- Si–Si bond rupture in aqueous medium with NH2O⁻ as the etching species (silicon represented by the cluster Si(OH)3–SiH3), plus 3 explicit H2O, etchant conc. 1 M, proceeding associatively: LC-ωPBE-D3(BJ)/SMD//B3LYP-D4 (remark: this method missed its lab check) Gibbs free energy change from the separated reactants to the product complex at 25 °C -105.7 kJ/mol
- gas-phase reaction La(NHMe)3 → LaH(NHMe)2 + HN=CH2: CCSD(T)//PBE0-D3(BJ) (remark: not checked against measurements; the saddle lies below the separated products) ΔH^‡(298 K), single step 120.3 kJ/mol
- AlF2⁺ + F + 2e⁻ channel in electron ionization of gaseous AlF3: r2SCAN-D4//ωB97X-D3(BJ) (remark: not checked against measurements) thermochemical onset at 0 K 15.29 eV
- amorphous form of InGaZnO4, O atom (bonded to 1 Ga and 3 Zn; 3.02 Å from the defect) at an O vacancy holding one H (charge -1; as H on metal; the missing O was bonded to 1 Ga and 2 Zn; nearest metals Ga at 1.7 Å, Zn at 1.9 Å, Zn at 2.1 Å, Ga at 3.2 Å and Ga at 3.6 Å): r²SCAN (remark: such values missed their lab check; a learned potential made the glass; it may ionize in a larger cell; metals trap two of the electrons, and in HSE06 such forms are almost never as stable as charge +1; the sign means little, as η is near 1) electric quadrupole coupling constant C_Q of the O-17 nucleus -3.06 MHz, asymmetry parameter of the nuclear quadrupole interaction 0.91
- dissociation step *COH → *OH + *C on the (110) facet of RhAl terminated by both Al and Rh: harmonic transition-state theory on r2SCAN+rVV10//rev-vdW-DF2 (remark: the same calculation in rev-vdW-DF2 missed its lab check on barriers) log10(kf/s⁻¹) at 200 °C 1.7, log10(kf/s⁻¹) at 300 °C 3.7, log10(kf/s⁻¹) at 400 °C 5.0, log10 of the reverse rate constant in s⁻¹ at 300 °C, per site at unit coverages 5.4
- zinc-blende gallium(III) arsenide in F-43m, substitutional Pt impurity at the Ga site, total spin moment of 1 μB in the 0 charge state and 0 μB in the -1 charge state: HISS + one-dimensional multiphonon theory with HSE06 coupling (remark: the spin is unsure; a lower electronic state was found; from an extrapolated curve; other routes probably dominate; such values missed their lab check badly, and real capture can be far faster) direct multiphonon hole capture cross-section at 300 K, charge state -1 3e-19 cm²
- gaseous SiHFBr2, name: dibromofluorosilane: ωB97X-D3(BJ) Hirshfeld partial charge on silicon 0.38 e, Hirshfeld partial charge on hydrogen -0.05 e, Hirshfeld partial charge on fluorine -0.19 e, Hirshfeld charge on each Br atom -0.07 e
- polar o-phase (Pca21) HfO2 (101) film with 8 layers of metal ions and vacuum on both sides, clean slab at -1.5% equibiaxial strain, polar axis along [001], surfaces named for the initial (as-cut) polarization direction: r2SCAN+rVV10 (remark: not checked against measurements; the film left that phase as it relaxed, and what it became depends on the search) layer-averaged cation Bader charge (cation layer 7, numbered from the positive face of the polarisation) 2.64 e, layer-averaged cation Bader charge (cation layer 8, numbered from the positive face of the polarisation) 2.59 e
- NaPt3B in P6/mmm, after r2SCAN structural relaxation: PBEsol + Boltzmann transport with a constant mean free path (remark: not checked against measurements) transverse orbital magnetoresistance Δρ/ρ at Bλ = 100 T nm (averaged over three axes) 1.5 %, transverse orbital magnetoresistance Δρ/ρ at Bλ = 1000 T nm (averaged over three axes) 43 %, relative resistivity change from orbital motion in a longitudinal magnetic field, averaged over three axes at Bℓ = 100 T nm 0.36 %, relative resistivity change from orbital motion in a longitudinal magnetic field, averaged over three axes at Bℓ = 1000 T nm 5.5 %
- GaN:Mg (P6_3mc, N_Mg = 6.1×10²⁰ cm⁻³, substitutional on 1.39% of the Ga sublattice), regularly spaced neutral dopants, constrained to the pristine r2SCAN cell, no SO coupling: LAK on r2SCAN geometries (remark: not checked against measurements) E_VBM − EF (pristine host, rigid bands, equal hole concentration) 0.103 eV, density of states at EF with the host bands unperturbed and EF shifted to give the same hole concentration 9.6e+21 per eV per cm³
- outward diffusion of H at the Si-terminated NiSi2(111) surface, 2.0 H atoms/nm², from its most stable site 2.58 to 5.16 Å deep to that up to 2.58 Å deep: rev-vdW-DF2 (remark: not checked against measurements) overall energy barrier without zero-point correction 0.27 eV, zero-point energy correction to the barrier -0.08 eV, pre-exp. factor (300 °C) 1.3e+13 s⁻¹
- aqueous cleavage of the Hf-O bond of Hf(OH)3-OY(OH)2(H2O) (a cluster model of doped or mixed HfO2) by HCl, extra explicit H2O: 3, etchant: 1 mol/L, preassociated, pathway: metal binds incoming ligand first: LC-ωPBE-D3(BJ)/SMD//B3LYP-D4 (remark: this method missed its lab check; the metal has fewer neighbors than in many solids, so may react far more easily than its film; the metal may hold too few waters; ωB97M-V's barriers on metals are below measured ones; forms with a further bridge, which can be much lower, were left out) Gibbs free energy of activation ΔG‡ at 25 °C for the greatest climb from the reactants or any previously reached minimum 75.6 kJ/mol, log10 of the pseudo-first-order Eyring rate constant per bond in s⁻¹ at 25 °C and 1 mol/L preassociated etchant -0.5
- aqueous conversion of [Ni(HO2)2(H2O)4] (octahedral, triplet, ligand bound by 2 O, protonated at O ×2) to [Ni(HO2)2(H2O)3] (square pyramidal, triplet, ligand bound by 2 O, protonated at O ×2), balanced by liquid water; ligand, in any protonation state: peroxide: r2SCAN-D4/SMD//B3LYP-D4 with no outer waters (remark: not checked against measurements) ΔG°(25 °C) 9.7 kJ/mol
- an isolated pair of neutral Ne and La atoms, lowest electronic state found, spin-unrestricted: scalar-relativistic r2SCAN (remark: spin-contaminated, so the true ground state's may differ) difference between the numbers of majority- and minority-spin electrons at 2.6 Å 1
- polar Pca2₁ HfO2 with cation-site fractions of 6.25% Sc and 6.25% Ta, zero stress, single Hf28Sc2Ta2O64 SQS, lowest-energy unconstrained switching path found, 32 f.u. reversed: HSE06 on r2SCAN+rVV10 geometries theoretical bandgap (at the transition state) 5.38 eV
- ZnF2(110), ligand transfer F* + AlCl(CH3)2 → Cl* + AlF(CH3)2, which hands Cl to a top Zn atom (originally bonded to 5 F), 1.65 nm² cell: r2SCAN+rVV10 (remark: not checked against measurements; the product has a lower form) reaction energy from the separated reactants to the separated products 0.16 eV, desorption energy of the product molecule 2.06 eV
- bare Cu(111), reaction SiH3(NSi2H6) → SiH2(NSi2H6)* + H*, 0.88 nm² cell: r2SCAN+rVV10 (remark: not checked against measurements) ΔE_rxn (separated reactants → adsorbed products, surface annealed) -1.83 eV
- monoclinic zirconium oxide in P2_1/c, substitutional Ni impurity at the Zr site: r²SCAN nearest-neighbour Ni–O distance, charge state -3 1.92 Å, displacement of Ni from the lattice site in charge state -3 0.85 Å
- gas-phase dissociation MgEtCl → MgEt + Cl: r2SCAN-D4//ωB97X-D3(BJ) (remark: not checked against measurements) bond dissociation energy at 0 K 4.80 eV
- gaseous Mo(NtBu), name: (tert-butylimido)molybdenum: r2SCAN-D4//ωB97X-D3(BJ) (remark: the singlet is spin-contaminated, so the true gap is probably about twice this; a ground state's spin is unsure) singlet energy relative to the triplet (without ZPE) 0.06 eV
- cleavage of free HfCl2I⁺ into HfClI and Cl with the charge retained on the Cl fragment: ωB97M-V//ωB97X-D3(BJ) (remark: not checked against measurements; spin-contaminated) D(0 K) 10.41 eV
- adsorbate-free Co(0001), Si atom (in C6H15NSi; bonded to H and N, and to 3 Co of the surface) of reacted SiH3(NiPr2) (split into C6H15NSi (on Co) and 2 × H (on Co)), adsorbate coverage of 1.19 per nm²: r2SCAN ΔSCF on r2SCAN+rVV10 geometries (remark: its lab check passed, but had no case like this; other products may be lower) Si 2p3/2 XPS peak position on a Fermi-referenced binding-energy scale calibrated with one measured line 99.71 eV
- α-quartz silicon dioxide in P3_221, substitutional S impurity at the O site adjacent to a substitutional Zr impurity at the Si site, charge 0, atom: O with 1 Si at 1.60 Å and 1 Zr at 1.94 Å, 1.9 Å from the defect: r2SCAN ΔSCF (remark: such values missed their lab check) ΔEB(O 1s) relative to the perfect crystal -1.12 eV, O 1s BE shift due to initial-state effects, relative to the perfect lattice -0.37 eV, core-hole screening component of the oxygen 1s XPS chemical shift vs. the defect-free crystal -0.75 eV
- amorphous oxide of In and Zn in the atomic ratio 1:5, O atom (bonded to 1 In and 3 Zn; 3.28 Å from the defect) at an O vacancy holding one H (charge -1; as H on metal; the missing O was bonded to 4 Zn; nearest metals Zn at 1.8 Å, Zn at 1.9 Å, Zn at 2.2 Å, Zn at 2.8 Å and Zn at 3.4 Å): LAK on r2SCAN geometries (remark: such values missed their lab check; a learned potential made the glass; it may ionize in a larger cell; metals trap two of the electrons, and in HSE06 such forms are almost never as stable as charge +1) electric quadrupole coupling constant C_Q of the O-17 nucleus 5.23 MHz